DFT results

| Compound | Space group | System | Functional | Remark | Result |
|---|---|---|---|---|---|
| epsilon1-Cu3Ge | Pmmn | - | PET-OMat-S (machine-learned potential) | - | cell volume per atom 12.7 Å³ per atom |
| tetragonal Fe$_{2}$MnNi$_{2}$Pd(110) surface | No. 99 | 3.7 Å thick layer | r2SCAN | - | DOS within ~0.2 eV of E$_{F}$ 0.714 states/eV per atom; maximum site-projected spin moment 4.130 μB |
| tetragonal AsCaK(100) surface | No. 129 | 12.7 Å thick layer | r2SCAN+D3(BJ) | doubtful: it includes the strain energy of another functional's geometry | E$_{surf}$ 0.62 J m⁻² |
| trigonal Ga$_{3}$In$_{5}$S$_{4}$Se$_{4}$ | No. 156 | neutral In vacancy ($\mathrm{V_{In}}$) (site 1 of 5), 48-site supercell, all Δμ = 0 relative to the elemental phases | r2SCAN+D3(BJ) | doubtful: it includes the strain energy of another functional's geometry | ΔE$_{f}$ 2.76 eV |